{"compound": "K5SrNa2Ag4As4", "space_group": "P1", "system": "middle pair", "method": "DFT-HSE06", "calculated largest E_g near the Fermi energy [eV]": 1.280, "calculated energy separation between the highest filled and lowest empty states [eV]": 0.000}
{"compound": "Ba2N2F(0 1 0) surface", "space_group": "C2/c, no. 15", "system": "8.2 Å film", "method": "HSEsol", "calculated lowest direct band-gap energy E_dir [eV]": 0.683}